Calculated properties

Crystal & Functional & Mean atomic volume [A^3/atom] \\
\hline
B2 InLa & vdW-DF3-opt2 & 30.2 \\